According to r2SCAN+rVV10, KYTe₂ (R3̄m, no. 166) has a mean on site force constant (K) of 32 N/m, a mean on site force constant (Y) of 96 N/m and a mean on site force constant (Te) of 77 N/m.

According to r²SCAN, YZr₄O₉ (P1, no. 1) has a mean on site force constant (Y) of 236 N/m, a mean on site force constant (Zr) of 311 N/m and a mean on site force constant (O) of 189 N/m.

According to r2SCAN+U, Mg2MnNbO6 (P1) has a mean on site force constant (Mg) of 166 N/m, a mean on site force constant (Mn) of 298 N/m, a mean on site force constant (Nb) of 480 N/m and a mean on site force constant (O) of 209 N/m.

According to r²SCAN, Ga₄SiO₈ (C2/m, no. 12) has a mean on site force constant (Ga) of 349 N/m, a mean on site force constant (Si) of 415 N/m and a mean on site force constant (O) of 290 N/m.

According to r²SCAN, Li8NbO6 (P-1) has a mean on site force constant (Li) of 91 N/m, a mean on site force constant (Nb) of 407 N/m and a mean on site force constant (O) of 171 N/m.

According to r2SCAN+U, V₄O₇F₅ (P1, no. 1) has a mean on site force constant (V) of 579 N/m, a mean on site force constant (O) of 278 N/m and a mean on site force constant (F) of 127 N/m.

According to r2SCAN+rVV10, Sr₂VS₄ (Pnn2, no. 34) has a mean on site force constant (Sr) of 72 N/m, a mean on site force constant (V) of 302 N/m and a mean on site force constant (S) of 113 N/m.

At the r²SCAN level, Na₂Cu(NO₃)₄ (P2₁/c, no. 14) shows a mean on site force constant (Na) of 40 N/m, a mean on site force constant (Cu) of 221 N/m, a mean on site force constant (N) of 949 N/m and a mean on site force constant (O) of 392 N/m.

At the r2SCAN+U level, MgFeIrO₆ (P3̄1c, no. 163) shows a mean on site force constant (Mg) of 191 N/m, a mean on site force constant (Fe) of 140 N/m, a mean on site force constant (Ir) of 730 N/m and a mean on site force constant (O) of 211 N/m.

At the r²SCAN level, Sm₂SnS₅ (Pbam, no. 55) shows a mean on site force constant (Sm) of 122 N/m, a mean on site force constant (Sn) of 161 N/m and a mean on site force constant (S) of 113 N/m.

According to r²SCAN, Sr2Ti4O9F2 (C2/m) has a mean on site force constant (Sr) of 93 N/m, a mean on site force constant (Ti) of 381 N/m, a mean on site force constant (O) of 214 N/m and a mean on site force constant (F) of 82 N/m.

At the r2SCAN+rVV10 level, K2CaMgSb2 (P-4m2) shows a mean on site force constant (K) of 22 N/m, a mean on site force constant (Ca) of 95 N/m, a mean on site force constant (Mg) of 52 N/m and a mean on site force constant (Sb) of 74 N/m.

According to r2SCAN+rVV10, Ca₃MgTe₄ (P4/mmm, no. 123) has a mean on site force constant (Ca) of 70 N/m, a mean on site force constant (Mg) of 26 N/m and a mean on site force constant (Te) of 74 N/m.

According to r2SCAN+U, CaFeF₄ (C2/c, no. 15) has a mean on site force constant (Ca) of 145 N/m, a mean on site force constant (Fe) of 177 N/m and a mean on site force constant (F) of 98 N/m.

According to r2SCAN+rVV10, RbTlSiS₃ (C2/m, no. 12) has a mean on site force constant (Rb) of 27 N/m, a mean on site force constant (Tl) of 32 N/m, a mean on site force constant (Si) of 304 N/m and a mean on site force constant (S) of 134 N/m.

At the r2SCAN+rVV10 level, Ag₃NbTe₂S₂ (Cmm2, no. 35) shows a mean on site force constant (Ag) of 71 N/m, a mean on site force constant (Nb) of 298 N/m, a mean on site force constant (Te) of 123 N/m and a mean on site force constant (S) of 146 N/m.